Calculated properties

ordered BeGe0.5Si0.5N2 (space group I-4, tetragonal), rhodium at the germanium position
functional: r2SCAN, against HSE06's band edges
donor level below the CBM: 2.45 eV
acceptor transition level relative to the valence band maximum: 3.10 eV
ionisation energy of the defect's deepest level with respect to the closer band edge: 2.27 eV

F48KMo8Y7 (space group P-1, triclinic)
functional: r2SCAN+U
atomic volume: 16 Å^3/atom

Ga2TeS2 (space group Cc)
functional: r2SCAN
atomic volume: 25 Å^3/atom

GaGe2Na5 (space group P2_1/m, monoclinic)
functional: r2SCAN
calculated VBM–CBM gap: 0.4 eV